Simulation summary

beta-silicon nitride, Hf_Si–Mg_Si complex, charge -1, spin 1/2, about Cs symmetry, nucleus: Hf with 5 N at 1.98 to 2.64 Å, part of the defect, 1.98 Å from the atom with the most spin
functional: HSE06
remark: the isotropic part lacks core polarization
A_iso(¹⁷⁷Hf): -26.8 MHz
dipolar ¹⁷⁷Hf hyperfine coupling constant T (A∥ = a_iso + 2T): 7.58 MHz

amorphous In-Ga oxide (In:Ga = 1:5), O atom (bonded to 3 In and 1 Ga at 1.89 to 2.33 Å), defect-free, quenched sample 5
functional: r²SCAN with semicore states
remark: such values missed their lab check; a learned potential made the glass
electric quadrupole coupling constant C_Q of the O-17 nucleus: -3.62 MHz

Sr/W co-substituted Pca2₁ HfO2 (Sr on 6.25% of cation sites, W on 6.25% of cation sites), zero pressure, single Hf28Sr2W2O64 SQS realization, uniform (no nucleation or domain walls) switching through the tetragonal phase
functional: r²SCAN+rVV10
mean distance moved by the anions relative to the cations: 0.555 Å
anion effective charge Z_eff averaged over its displacement: -1.96 e

interstitial O near the interface of amorphous Al2O3 on amorphous InGa3Zn2O8, 0.8 Å into the amorphous InGa3Zn2O8 from interface 1, bonded to 1 O + 1 Zn at charge +1, bonded to 1 Al + 1 Ga + 1 Zn at charge -2, Fermi level at the VBM of amorphous InGa3Zn2O8, against O2 molecules
functional: HSE06
remark: one site in one model; not checked against measurements
E_f (q = +1): -0.72 eV
E_f (q = 0): 0.97 eV

α-alumina, point defect Pt_Al, spin-polarized, total moment 0 μB at charge state +1 and 1 μB at charge state 0
functional: HSE06
remark: such values missed their lab check
luminescence band width at 0 K for capture of an electron by the defect with charge +1: 0.84 eV
emission FWHM at 0 K for hole capture in charge state 0: 0.77 eV

amorphous In-Ga oxide (In:Ga = 1:2), O atom (of a hydroxyl; neighbours In at 2.13 Å (which has 6 O), In at 2.19 Å (5 O), In at 2.30 Å (6 O); H at 1.000 Å; 1.0 Å from the defect) at interstitial H (charge +1; as a hydroxyl; nearest metals Ga at 2.5 Å, In at 2.6 Å, In at 2.6 Å, In at 2.9 Å and In at 2.9 Å)
functional: r²SCAN with a full core hole
remark: such values missed their lab check; a learned potential made the glass; includes a lasting rearrangement of the glass
O K-edge onset energy relative to that of the same atom in the defect-free cell: 1.72 eV
ΔE_centroid (O K-edge XAS, relative to the same atom without the defect): 1.38 eV

Ir(111), with a quarter layer of O in fcc hollows (2×2), Cl atom (in Cl4Nb; bonded to Nb, and to Ir of the surface; Cl-Nb 2.52 Å, Cl-surface Ir 2.42 Å; one of 2 alike) of reacted NbCl5 (split into Cl4Nb (on Ir and O) and Cl (on Ir)), coverage 0.98 per nm²
functional: r²SCAN ΔSCF on r²SCAN+rVV10 geometries
remark: its lab check passed, but had no case like this; other products may be lower
Cl 2p3/2 binding energy (referenced to the Fermi level, calibrated to one measured line): 198.07 eV

transition state of the gas-phase ligand exchange SiH2(CH3)2 + SiH4 → SiH3CH3 + SiH3CH3, S = 0 pathway
functional: ωB97X-D3(BJ)
r_Si–C (breaking bond): 2.14 Å
MBO(Si–C) for the breaking bond: 0.57
r_Si–H (breaking bond): 1.68 Å
MBO(Si–H) for the breaking bond: 0.45
d(Si–H) of the forming bond: 1.69 Å
MBO of the forming Si–H bond: 0.42

orthorhombic (oIII, Pca2_1) Hf0.5Zr0.5O2 with 1.56% of its oxygen sites left vacant without charge compensation, uniform switching with polar-spacer interchange, (001) film, ε_biax = +2%, one quasirandom Hf16Zr16O63 cell
functional: r²SCAN+rVV10
remark: not checked against measurements
ΔE(reversed − initial), same dopant site occupancy: 9.9 meV per formula unit
½ΔP on switching, c-axis component: 46.7 μC/cm²

amorphous In-Ga-Zn oxide (In:Ga:Zn = 3:1:1), O atom (neighbours Ga at 1.80 Å (which has 4 O), Ga at 1.82 Å (3 O); 3.84 Å from the defect) at an O vacancy holding one H (charge -1; as H on metal; the missing O was bonded to 2 In, 1 Ga and 1 Zn; nearest metals Zn at 2.0 Å, Ga at 2.1 Å, In at 2.3 Å, In at 2.5 Å and In at 3.2 Å)
functional: HSE06 ΔSCF on r²SCAN geometries
remark: not checked against measurements; a learned potential made the glass; it may ionize in a larger cell; metals trap two of the electrons, and in HSE06 such forms are almost never as stable as charge +1; without the cell's charged background, about 0.2 eV higher per unit of positive charge
O 1s BE shift vs. mean O BE of the defect-free film: -0.95 eV

a-InZnO (In:Zn = 1:1), O atom (bonded to 2 In and 2 Zn; 3.68 Å from the defect) at interstitial H (charge +1; as a hydroxyl; nearest metals Zn at 2.3 Å, Zn at 2.3 Å, Zn at 2.6 Å, Zn at 2.9 Å and In at 3.0 Å)
functional: LAK on r²SCAN geometries
remark: such values missed their lab check; a learned potential made the glass
electric quadrupole coupling constant C_Q of the O-17 nucleus: -2.11 MHz

surface reaction Rh(CH2CHCH2)(CO)2(ads) → Rh(CO)2(ads) + CH2CHCH2(ads) on Al/Rh-terminated RhAl(110) with preadsorbed Rh at a coverage of 15.8 nm⁻², 1.01 nm² of surface per periodic cell
functional: harmonic transition-state theory on RPBE//rev-vdW-DF2
remark: the saddle is mainly another motion than the bond's breaking; may be too fast, as any rise to the separated fragments isn't counted
reactive sticking coefficient at 300 °C (log10): -2.9

hydroxylated α-cristobalite SiO2(101) (single silanols, 4.9 OH/nm²), band of the Si-O stretch of O bonded to Hf and Si (mixed with the Hf-O stretch of O bonded to Hf and Si; the higher in wavenumber of 2 such; one mode per cell) at the reacting site after the step Hf-O-H* + SiMe3(NMe2) → Hf-O-SiMe3* + HNMe2 (earlier: HfCl4 binds at O-H and loses Cl as HCl, then H2O replaces the grafted group's Cl with OH, releasing HCl (three times)), cell covering 1.6 square nanometres
functional: rev-vdW-DF2
remark: such values missed their lab check in r2SCAN+rVV10; another conformer than in r2SCAN+rVV10; the product may have lower forms
ν̃_harm: 1031 cm^-1

monoclinic HfO2 (-111) surface after fluorination (18.3 × 10¹⁴ F atoms/cm²), surface Hf atom (bonded to 4 F and 4 O; 2.2 Å below the adsorbate-free surface's top heavy atom) beside intact adsorbed W(CO)6, adsorbate coverage of 0.76 per nm²
functional: PBEsol ΔSCF on r²SCAN+rVV10 geometries
remark: its lab check passed, but had no case like this; the surface is metastable, as it has a lower form; a bond of the surface opens; less sure, as electrons probably drifted into a level that the hole pulls down; less sure for a transition metal in a compound
Hf 4f7/2 binding energy shift relative to the substrate peak: 0.96 eV

Cd single atom + 2 V_Se2 (adjacent columns) in free-standing 1H-MoSe2 monolayer
functional: r²SCAN+rVV10
remark: not checked against measurements
cross-layer diffusion barrier starting at the landing site: 0.95 eV

beta-Ga2O3 in C2/m, Be on Ga's site next to F on O's site, charge +1, spin 1/2, on the Ga site with 4 O at a mean 1.84 Å and the O site with 3 Ga at a mean 1.91 Å, about C1 symmetry, nucleus: Ga with 4 O at 1.81 to 1.93 Å, 1.93 Å from the atom with the most spin
functional: r²SCAN on HSE06 geometries
nuclear quadrupole coupling constant (NQCC) of gallium-69: 27.7 MHz
spin density integrated over the atom's Voronoi cell: -0.007 electrons

transition state for hydrolytic cleavage of the Sn-O bond of the Sn(OH)3-OSn(OH)3 cluster of SnO2 under acid attack by H3O⁺ in water, 4 further explicit waters, etchant at 1 mol/L, hydrolysis; at this point: Sn-O breaks and 2 H transfers
functional: B3LYP-D4/C-PCM
Sn-O bond distance (bond to the leaving group): 2.498 Å
imaginary-mode frequency νi (magnitude): 649 cm^-1

nickel disilicide in Fm-3m, point defect Ag_Si, Δμi ≤ 0 and vacancy E_f ≥ 0 as the only bounds on the rich limits, no limits from other compounds
functional: r2SCAN
remark: not checked against measurements
defect formation energy of dissolved Ag, Ni-rich chemical potentials, bulk Ag reference: 0.08 eV
defect formation energy of dissolved Ag, Si-rich chemical potentials, bulk Ag reference: 0.25 eV

bilayer of a-HfO2 on top of a-Al2O3, interstitial H (charge +1; 0.7 Å into the amorphous HfO2 from the interface; nearest its centre are H at 0.0 Å, O at 1.0 Å and O at 1.6 Å) in a stack
functional: PBEsol on HSE06 geometries
remark: atoms' shifts narrowly missed their lab check; one small model of the interface; includes a wider rearrangement of the stack
defect-induced Hf 4f BE shift in the initial-state approximation (one atom, 2.8 Å from the defect center): 0.11 eV
defect-induced O 1s BE shift in the initial-state approximation (one atom, 2.8 Å from the defect center): 0.13 eV
defect-induced Al 2p BE shift in the initial-state approximation (one atom, 2.8 Å from the defect center): 0.07 eV
defect-induced O 1s BE shift in the initial-state approximation (one atom, 3.0 Å from the defect center): 0.26 eV
initial-state contribution to the defect-induced O 1s binding-energy shift ΔEB of an individual atom 3.1 Å from the defect center (algebraically 3rd highest of 3 distinct shifts at that distance): 0.11 eV
defect-induced O 1s BE shift without final-state effects (one atom 3.1 Å from the defect center, 2nd highest signed value of the 3 site types there): 0.17 eV

amorphous mixed oxide of indium, gallium and zinc in the atomic proportions 4:1:1, O atom (bonded to 3 In and 1 Zn at 2.00 to 2.18 Å), non-defective cell, melt-quench realization 5
functional: r²SCAN with semicore states
remark: such values missed their lab check; a learned potential made the glass
electric quadrupole coupling constant C_Q of the O-17 nucleus: 1.60 MHz

4H-silicon carbide in P6_3mc, B_C–V_C complex, kk configuration on C sites, total magnetic moment 1 μ_B for q = 0 and 0 μ_B for q = -1
functional: HISS + one-dimensional multiphonon theory with HSE06 coupling
remark: from an extrapolated curve; other routes probably dominate; such values missed their lab check badly, and real capture can be far faster
direct non-radiative multiphonon capture cross-section for holes at 300 K, defect initially in charge state -1: 1e-20 cm²

interstitial H in the SiO2/Ge(001) interface region, 2.4 Å from interface 2 in a-SiO2, bonded to 1 O for q = +1 and to 1 H for q = -1
functional: HSE06
remark: one site in one model; the defect moves or rebonds away from this site; this method missed its lab check
A_iso(73Ge) of the atom with the highest spin population, q = 0: -200.1 MHz

a-GeO2, reaction Ge-O + HCl → Ge-Cl + H-O of one molecule with one Ge-O bond, for one 1.75 Å Ge–O bond chosen for its low-energy transition state, attacked Ge coordinated by 4 O, leaving O by 2 Ge, Ge–O–Ge angle 128°
functional: r²SCAN+rVV10
remark: a learned potential made the glass; the highest of 2 saddles; a higher saddle may lie on the way
calculated band gap Eg at Γ for the transition structure: 3.45 eV

a-GaZnO (Ga:Zn = 5:1), O atom (bonded to 3 Ga; 2.94 Å from the defect) at an O vacancy (charge 0; the missing O was bonded to 2 Ga and 1 Zn; nearest metals Ga at 1.4 Å, Ga at 1.6 Å, Zn at 2.3 Å, Ga at 2.8 Å and Ga at 3.2 Å)
functional: r2SCAN
remark: not checked against measurements; a learned potential made the glass; with the core hole its sign may differ
O 1s BE shift (initial state only) vs. mean O BE of the defect-free film: 0.22 eV
O 1s binding energy shift without final-state effects, relative to the same atom in the absence of the defect: -0.24 eV

aluminum substituting for tin in a free-standing black-phosphorus-like puckered SnSe monolayer
functional: HSE06
remark: such sites, shapes and spins missed their lab check
net spin magnetic moment (q = -1): 0.0 μ_B
nearest-neighbor Al–Se distance in charge state -1: 2.38 Å
Bader net charge on aluminum in charge state -1: 2.19 e

amorphous mixed oxide of indium, gallium and zinc in the atomic proportions 2:3:1, O atom (neighbours Ga at 1.81 Å (which has 4 O), Ga at 1.86 Å (4 O); 3.0 Å from the defect) at interstitial H (charge -1; as H on metal; nearest metals In at 1.8 Å, Zn at 1.9 Å, Ga at 2.3 Å, In at 2.6 Å and In at 3.5 Å)
functional: HSE06 ΔSCF on r²SCAN geometries
remark: not checked against measurements; a learned potential made the glass; usually not the lowest form at this charge; includes a lasting rearrangement of the glass; without the cell's charged background, about 0.2 eV higher per unit of positive charge
O 1s BE shift vs. mean O BE of the defect-free film: -0.33 eV

Ga on As's site near the interface of HfO2 on GaAs(110), 3.1 Å into the GaAs from interface 1, the upper (110) face of GaAs against HfO2, at a site bonded to 4 Ga
functional: HSE06
remark: one site in one model; this method missed its lab check; includes rebonding
1D configuration coordinate offset ΔQ, charge states 0/-2: 18.2 amu^½ Å

boron nitride in P6_3mc, B4 structure, tensile axis ∥ [2-1-10], uniaxial stress state
functional: r2SCAN
ΔV/V0 at 1% tensile strain: 0.8 %
ΔV/V0 at 2.5% tensile strain: 2.0 %
ΔV/V0 at 5% tensile strain: 4.1 %
ΔV/V0 at 7.5% tensile strain: 6.1 %
ΔV/V0 at 10% tensile strain: 8.1 %
ΔV/V0 at 12.5% tensile strain: 10.1 %

gaseous MoBrCl3
functional: ωB97M-V//ωB97X-D3(BJ)
ground-state spin degeneracy 2S+1: 3

the aqueous reaction S(O)2(OH)(OOH) + GeH(OH)(SiH3)2 → H2SO4 + GeH(OH)(SiH3)(OSiH3), undissociated molecules at 1 mol/L in pure water, no explicit solvent
functional: PBE0-D3(BJ)/SMD//B3LYP-D4
remark: checked against only a few measurements
reaction free energy at 25 °C: -447.3 kJ/mol

amorphous Ga-Zn oxide (Ga:Zn = 2:1), O atom (bonded to 2 Ga and 1 Zn; 2.90 Å from the defect) at interstitial H (charge -1; as H on metal; nearest metals Ga at 1.5 Å, Zn at 2.2 Å, Ga at 2.7 Å, Ga at 3.2 Å and Zn at 3.7 Å)
functional: r2SCAN
remark: not checked against measurements; a learned potential made the glass; usually not the lowest form at this charge; without the cell's charged background, about 0.2 eV higher per unit of positive charge; with the core hole its sign may differ
O 1s BE shift (initial state only) vs. mean O BE of the defect-free film: 0.36 eV
O 1s binding energy shift without final-state effects, relative to the same atom in the absence of the defect: 0.07 eV

Si dangling bond with three N back-bonds where As replaces the Si, near the Si3N4/Al0.25Ga0.75N interface on the polar faces, 1.0 Å from the N-face Al0.25Ga0.75N (000-1) interface (interface 2) into the amorphous Si3N4
functional: r2SCAN
remark: one site in one model; not checked against measurements
passivation reaction energy (negative if exothermic) exchanging atoms with grey As and Si (Fermi level at mid-gap of Al0.25Ga0.75N): 2.29 eV